At the rev-vdW-DF2 level, neutral antisite La on the Mg sublattice in MgLa<sub>2</sub>Ge<sub>2</sub> (space group P4/mbm) (periodic cell with 30 atoms) shows a density of states within about 0.4 eV of the Fermi energy of 0.526 states/eV per atom. According to SOGGA, Ti-site Au in Ti<sub>3</sub>Pt (space group Pm-3n) (1 in every 24 substituted) has a density of states within about 0.4 eV of the Fermi energy of 1.087 states/eV per atom. According to PBEsol, neutral interstitial Ge in GeSi<sub>3</sub>C<sub>3</sub>Sn (space group P3m1) (periodic cell with 48 atoms) (remark: doubtful: the cells may differ in a second way, such as a distortion that only some of them made, so their differences needn't come from the stated change) has a density of states within about 0.4 eV of the Fermi energy of 0.118 states/eV per atom. According to SOGGA, a neutral missing Ag atom in Ni<sub>4</sub>AgIn (space group F-43m) (periodic cell with 24 atoms) (remark: not the ground state; doubtful) has a density of states within about 0.4 eV of the Fermi energy of 1.125 states/eV per atom. According to HSE06, neutral antisite Hf on the Sb sublattice in half-Heusler HfRuSb (periodic cell with 24 atoms) has a density of states within about 0.4 eV of the Fermi energy of 0.666 states/eV per atom. According to BLYP, Ag<sub>7</sub>Au<sub>2</sub>Cu<sub>6</sub> (space group R3) has a density of states within about 0.4 eV of the Fermi energy of 0.284 states/eV per atom. At the optB88-vdW level, Sb-site Si (next to 3 Ag) in Ba<sub>2</sub>AgAuSb<sub>2</sub> (space group P-6m2) (1 in every 8 substituted) shows a density of states within about 0.4 eV of the Fermi energy of 0.262 states/eV per atom. According to r2SCAN+rVV10, SrRu2Ge2 (space group I4/mmm) has a density of states within about 0.4 eV of the Fermi energy of 0.455 states/eV per atom. According to r²SCAN, Ag-site In in AgCu<sub>6</sub> (space group I4/mmm) (1 in every 5 substituted) has a density of states within about 0.4 eV of the Fermi energy of 0.285 states/eV per atom. At the SCAN+rVV10 level, ordered Zr<sub>2</sub>Ga<sub>0.5</sub>Al<sub>0.5</sub> (space group P4/mcc) shows a density of states within about 0.4 eV of the Fermi energy of 1.087 states/eV per atom. According to PBEsol, Ge-site Sn in L21 MnCo<sub>2</sub>Ge (1 in every 8 substituted) has a density of states within about 0.4 eV of the Fermi energy of 0.412 states/eV per atom, an electron spin polarization in an energy window around E<sub>F</sub> of 61.53 %, a net μ<sub>spin</sub> per cell of 40.01 μB and a largest local spin magnetic moment μ<sub>spin</sub> of 3.034 μB. At the r2SCAN+SOC level, Y-site Zr (next to 2 C and 1 N) in Y<sub>8</sub>C<sub>3</sub>NSe<sub>4</sub> (space group R-3m) (dopant: Zr, 12.5%) shows a density of states within about 0.4 eV of the Fermi energy of 0.252 states/eV per atom.